DFT results

Q: What does ωB97M-V//ωB97X-D3(BJ) give for gaseous NbOBr2 (name: dibromooxoniobium)?
A: The Nb 4d share of the orbital emptied by vertical ionization is 71 %, the Nb 5s share of the orbital emptied by vertical ionization is 16 %, the Br 4p share of the orbital emptied by vertical ionization is 6 %, the share of the orbital emptied by vertical ionization that lies outside the free atoms' occupied shells is 5 % and the root-mean-square radius of the orbital emptied by vertical ionization is 1.4 Å.

Task: estimate the DFT-r2SCAN result for wurtzite Zn0.67Mg0.33O with Ca on 8.33% of the cation sites (stress-free, one quasi-random Zn28Mg16Ca4O48 cell) (remark: not checked against measurements).
Answer: static permittivity perpendicular to c (at fixed strain) 7.32 and static permittivity along c (at fixed strain) 8.57

Task: estimate the DFT-r2SCAN result for an O atom (neighbours In at 2.09 Å (which has 4 O), In at 2.15 Å (6 O), In at 2.16 Å (3 O); 2.3 Å from the defect) at an O vacancy (charge 0; the missing O was bonded to 2 In and 2 Zn; nearest metals In at 1.7 Å, Zn at 2.2 Å, In at 2.4 Å, Zn at 2.6 Å and Zn at 3.3 Å) in non-crystalline In-Zn oxide of metal composition In:Zn = 2:1 (remark: such values missed their lab check; a learned potential made the glass).
Answer: quadrupole coupling C_Q of ¹⁷O 5.34 MHz and field-gradient asymmetry η 0.16

Task: estimate the harmonic transition-state theory on rev-vdW-DF2 result for the reaction Mo(NH)F* → Mo(NH)* + F* on Mo/N-terminated β-Mo2N(001) (remark: this method missed its lab check on barriers; the program warned about an electronic state).
Answer: log10 of the backward rate constant in s⁻¹ (300 °C, per site at unit coverages) 10.1

Q: What does r²SCAN+rVV10 give for t-HfO$_2$ (space group P42/nmc) co-doped with 6.25% Al and 3.12% Ti on cation sites plus 1.56% compensating V_O per O site (zero pressure, one Hf$_{29}$Al$_2$TiO$_{63}$ SQS) (remark: not checked against measurements; the tetragonal cell is distorted, and is tetragonal only on average)?
A: The Hill bulk modulus is 213 GPa and the Hill shear modulus is 80 GPa.

Task: estimate the transition-state theory on r²SCAN+rVV10 result for the reaction O-H* + HfI4 → O-HfI3* + HI on amorphous HfO2 with 6.7 OH per nm² (1.19 nm² cell, gas at 10 Pa) (remark: not checked against measurements; one patch of a glass that a learned potential made; with estimated vibrations).
Answer: Arrhenius activation energy of desorption of the gaseous product (250 °C) 0.52 eV, log10 of the prefactor of desorption of the gaseous product in s⁻¹ (250 °C) 15.5 and log10 of the rate constant of desorption of the gaseous product in s⁻¹ (250 °C) 10.5

Task: estimate the r²SCAN+rVV10 result for a full inhibitor layer of hexamethyldisilazane (bound by SiMe3(NHSiMe3) → Si2C6H18N* + ½ H2) on clean W(110) (1.48 nm² slab cell, inhibitor loading 2.0 molecules/nm²) (remark: this method missed its lab check on layers' densities and losses; a molecule has in effect broken).
Answer: mean reaction energy per molecule -1.49 eV

Q: What does rev-vdW-DF2 give for an ordered monolayer of the thiol C4H10S (R-SH → RS* + ½ H2, R = butyl) on bare Ta(110) (5.21 molecules per nm², 2 per cell) (remark: this kind of calculation missed its lab check; such tilts were far too large)?
A: The mean tilt of the tails from the surface normal is 37 degrees.